Computed values

Ni_Si in IrSi(011) (Si-terminated, top-plane site), lattice parameters b < a < c by rev-vdW-DF2 (remark: this method missed its lab check on pure metals) -> ΔE_subst with ferromagnetic Ni(s) as source and Si(s) as sink 2.14 eV, segregation energy relative to the equivalent site 4.5 Å below the surface (negative if this site is favored) -0.53 eV
Hf in place of one Mo atom in the top plane of the stepped Mo(321) surface by rev-vdW-DF2 (remark: this method missed its lab check on pure metals) -> substitutional energy of Hf at the Mo site (μ_Hf and μ_Mo from the pure solids) -0.99 eV, segregation energy relative to the equivalent site 4.0 Å below the surface (negative if this site is favored) -0.54 eV
Ga-doped Ru(10-10) (one substitutional dopant, site 0.7 Å below the surface) by r2SCAN+rVV10 on rescaled rev-vdW-DF2 geometries (remark: the same calculation in rev-vdW-DF2 missed its lab check on pure metals) -> formation energy of substitutional Ga at the Ru site relative to GaH3(g) − 3/2 H2(g) and Ru(s) -2.88 eV, segregation energy relative to the equivalent site 4.6 Å below the surface (negative if this site is favored) -1.24 eV
Ir substituting for Ti in amorphous Ti38B25N37, mean value over the sites sampled by PBEsol on r2SCAN geometries (remark: not checked against measurements; a learned potential made the glass) -> substitutional energy with respect to bulk iridium and bulk titanium 3.13 eV
NbSi2(10-12) slab with one P atom substituted at the Nb site 1.2 Å below its Si-terminated surface, P shifts off the site during geometry optimization by rev-vdW-DF2 (remark: this method missed its lab check on pure metals) -> formation energy of substitutional P at the Nb site relative to PH3(g) − 3/2 H2(g) and Nb(s) 1.61 eV
Sb-doped W(110) (one substitutional dopant, site 2.2 Å below the surface) by r2SCAN+rVV10 on rescaled rev-vdW-DF2 geometries (remark: the same calculation in rev-vdW-DF2 missed its lab check on pure metals) -> formation energy of substitutional Sb at the W site relative to SbH3(g) − 3/2 H2(g) and W(s) 0.97 eV, segregation energy relative to the equivalent site 4.4 Å below the surface (negative if this site is favored) 0.20 eV
Si-doped Rh(110) (one substitutional dopant, site 5.2 Å below the surface) by BEEF-vdW on rescaled rev-vdW-DF2 geometries (remark: the same calculation in rev-vdW-DF2 missed its lab check on pure metals) -> substitutional energy of Si at the Rh site (μ_Si and μ_Rh from the pure solids) -1.36 eV
one N-for-Si substitution 2.5 Å deep in tetragonal MoSi2(112) with Si termination by rev-vdW-DF2 (remark: this method missed its lab check on pure metals; metastable, as a structure with a displaced host atom lies lower) -> formation energy of substitutional N at the Si site relative to NH3(g) − 3/2 H2(g) and Si(s) 2.59 eV, segregation energy relative to the equivalent site 4.4 Å below the surface (negative if this site is favored) -1.22 eV
N_Ni defect 1.6 Å beneath the Ni/Si-terminated (010) surface of NiSi, b < a < c setting, N relaxes off-site by BEEF-vdW on rescaled rev-vdW-DF2 geometries (remark: the same calculation in rev-vdW-DF2 missed its lab check on pure metals) -> formation energy of substitutional N on the Ni site relative to NH3(g) − 3/2 H2(g) and ferromagnetic Ni(s) 1.19 eV, segregation energy relative to the equivalent site 5.0 Å below the surface (negative if this site is favored) -1.81 eV
Sb substituting for one Al atom at a depth of 1.1 Å in Al-terminated Al3Ti(110) by RPBE on rescaled rev-vdW-DF2 geometries (remark: the same calculation in rev-vdW-DF2 missed its lab check on pure metals) -> formation energy of substitutional Sb at the Al site relative to SbH3(g) − 3/2 H2(g) and Al(s) -0.99 eV, segregation energy relative to the equivalent site 4.0 Å below the surface (negative if this site is favored) -0.60 eV
Cu substituting for one Al atom in the top layer of Al/Ni-terminated NiAl(110) by rev-vdW-DF2 (remark: this method missed its lab check on pure metals) -> substitutional energy of Cu at the Al site (μ_Cu and μ_Al from the pure solids) 1.33 eV, segregation energy relative to the equivalent site 4.2 Å below the surface (negative if this site is favored) 0.25 eV
Pt_Co defect 4.3 Å beneath the Co/Si-terminated (100) surface of CoSi by RPBE on rescaled rev-vdW-DF2 geometries (remark: the same calculation in rev-vdW-DF2 missed its lab check on pure metals; the clean slab may be magnetic) -> reaction energy for substituting Pt for Co, consuming solid Pt and forming ferromagnetic solid Co 0.53 eV
Cl in place of one Si atom in the top plane of the Si-terminated tetragonal WSi2(112) surface, Cl relaxes off the site by BEEF-vdW on rescaled rev-vdW-DF2 geometries (remark: the same calculation in rev-vdW-DF2 missed its lab check on pure metals; metastable, as the impurity lies lower away from the site) -> substitution energy ΔE_sub (Cl source: HCl gas minus 0.5 H2, Si sink: solid Si) -0.40 eV, segregation energy relative to the equivalent site 4.4 Å below the surface (negative if this site is favored) -4.68 eV
Si-terminated C54-TiSi2(111) surface with one Si atom at 4.4 Å depth replaced by Sb, lattice parameters a < b < c by RPBE on rescaled rev-vdW-DF2 geometries (remark: the same calculation in rev-vdW-DF2 missed its lab check on pure metals; the clean surface is partly reconstructed) -> formation energy of substitutional Sb at the Si site relative to SbH3(g) − 3/2 H2(g) and Si(s) 0.25 eV
Ge substituting for one Al atom at a depth of 5.8 Å in Al-terminated RuAl(100) by r2SCAN+rVV10 on rescaled rev-vdW-DF2 geometries (remark: the same calculation in rev-vdW-DF2 missed its lab check on pure metals) -> substitutional energy of Ge at the Al site (μ_Ge and μ_Al from the pure solids) 0.47 eV
Ir(111) with one top-layer Ir atom replaced by As, As shifts off the site during geometry optimization by BEEF-vdW on rescaled rev-vdW-DF2 geometries (remark: the same calculation in rev-vdW-DF2 missed its lab check on pure metals) -> formation energy of substitutional As at the Ir site relative to AsH3(g) − 3/2 H2(g) and Ir(s) -0.95 eV, segregation energy relative to the equivalent site 4.4 Å below the surface (negative if this site is favored) -1.73 eV
Pt in place of one Si atom in the top plane of the Si-terminated TaSi2(10-12) surface by rev-vdW-DF2 (remark: this method missed its lab check on pure metals) -> substitutional energy of Pt at the Si site (μ_Pt and μ_Si from the pure solids) 0.79 eV, segregation energy relative to the equivalent site 4.2 Å below the surface (negative if this site is favored) -0.12 eV
substitutional O on the Si site 0.6 Å below the Ni-terminated δ-Ni2Si(100) surface, lattice parameters b < a < c by rev-vdW-DF2 (remark: this method missed its lab check on pure metals; the clean slab may be magnetic) -> ΔE for host + H2O(g) → host with O replacing one Si + H2(g) + Si(s) 2.11 eV
O-doped Cu(111) (one substitutional dopant, site 2.1 Å below the surface), O shifts off the site during geometry optimization by rev-vdW-DF2 (remark: this method missed its lab check on pure metals) -> ΔE for host + H2O(g) → host with O replacing one Cu + H2(g) + Cu(s) 2.47 eV, segregation energy relative to the equivalent site 4.1 Å below the surface (negative if this site is favored) -0.07 eV
B-doped Al(111) (one substitutional dopant, site 4.7 Å below the surface), B shifts off the site during geometry optimization by rev-vdW-DF2 (remark: this method missed its lab check on pure metals) -> formation energy of substitutional B at the Al site relative to BH3(g) − 3/2 H2(g) and Al(s) 0.67 eV
Ga substituting for one Al atom at a depth of 5.3 Å in Al-terminated Al3Ta(110) by rev-vdW-DF2 (remark: this method missed its lab check on pure metals) -> formation energy of substitutional Ga at the Al site relative to GaH3(g) − 3/2 H2(g) and Al(s) -1.29 eV
S substituting for one Si atom at a depth of 1.4 Å in Si-terminated NiSi2(111) by BEEF-vdW on rescaled rev-vdW-DF2 geometries (remark: the same calculation in rev-vdW-DF2 missed its lab check on pure metals; metastable, as the impurity lies lower away from the site) -> ΔE for host + H2S(g) → host with S replacing one Si + H2(g) + Si(s) 1.47 eV, segregation energy relative to the equivalent site 4.6 Å below the surface (negative if this site is favored) 0.16 eV
Zr in place of one Si atom 6.1 Å below the Si-terminated CoSi2(111) surface by BEEF-vdW on rescaled rev-vdW-DF2 geometries (remark: the same calculation in rev-vdW-DF2 missed its lab check on pure metals; the thin clean slab is slightly more stable with its upper planes slid) -> substitutional energy of Zr at the Si site (μ_Zr and μ_Si from the pure solids) 0.53 eV
W substituting for Ru in amorphous Ru80P20, mean value over the sites sampled by r2SCAN (remark: not checked against measurements; a learned potential made the glass) -> substitutional energy with respect to bulk tungsten and bulk ruthenium -0.36 eV
Cl in place of one Si atom 2.1 Å below the Ru/Si-terminated CsCl-type RuSi(110) surface by r2SCAN+rVV10 on rescaled rev-vdW-DF2 geometries (remark: the same calculation in rev-vdW-DF2 missed its lab check on pure metals) -> substitution energy ΔE_sub (Cl source: HCl gas minus 0.5 H2, Si sink: solid Si) 4.79 eV, segregation energy relative to the equivalent site 4.2 Å below the surface (negative if this site is favored) -0.55 eV
Pt in place of one Mo atom 1.5 Å below the Si-terminated Mo3Si(110) surface, Pt relaxes off the site by r2SCAN+rVV10 on rescaled rev-vdW-DF2 geometries (remark: the same calculation in rev-vdW-DF2 missed its lab check on pure metals) -> substitutional energy of Pt at the Mo site (μ_Pt and μ_Mo from the pure solids) 0.29 eV, segregation energy relative to the equivalent site 4.1 Å below the surface (negative if this site is favored) -0.88 eV
one hafnium atom incorporated on the cobalt sublattice of CoAl at 2.1 Å below the Al/Co-terminated (110) face by BEEF-vdW on rescaled rev-vdW-DF2 geometries (remark: the same calculation in rev-vdW-DF2 missed its lab check on pure metals) -> reaction energy for substituting Hf for Co, consuming solid Hf and forming ferromagnetic solid Co 1.21 eV, segregation energy relative to the equivalent site 4.1 Å below the surface (negative if this site is favored) -1.39 eV
O substituting for one Al atom in the top layer of Al/Sc-terminated Al3Sc(111), O shifts off the site during geometry optimization by BEEF-vdW on rescaled rev-vdW-DF2 geometries (remark: the same calculation in rev-vdW-DF2 missed its lab check on pure metals; metastable, as a structure with a displaced host atom lies lower) -> ΔE for host + H2O(g) → host with O replacing one Al + H2(g) + Al(s) -0.41 eV, segregation energy relative to the equivalent site 4.9 Å below the surface (negative if this site is favored) -1.00 eV
Ru substituting for one Al atom in the top layer of Al/Ir-terminated IrAl(110) by BEEF-vdW on rescaled rev-vdW-DF2 geometries (remark: the same calculation in rev-vdW-DF2 missed its lab check on pure metals) -> substitutional energy of Ru at the Al site (μ_Ru and μ_Al from the pure solids) 3.11 eV, segregation energy relative to the equivalent site 4.4 Å below the surface (negative if this site is favored) -0.86 eV
substitutional P at the Si site 4.2 Å below the Si-terminated (011) surface of MnP-type RhSi, lattice parameters b < a < c by rev-vdW-DF2 (remark: this method missed its lab check on pure metals) -> formation energy of substitutional P at the Si site relative to PH3(g) − 3/2 H2(g) and Si(s) -0.16 eV
Al-terminated γ-TiAl(110) surface with one topmost-layer Al atom replaced by As, Miller indices refer to the four-atom cell by rev-vdW-DF2 (remark: this method missed its lab check on pure metals) -> formation energy of substitutional As at the Al site relative to AsH3(g) − 3/2 H2(g) and Al(s) -1.94 eV, segregation energy relative to the equivalent site 5.5 Å below the surface (negative if this site is favored) -0.81 eV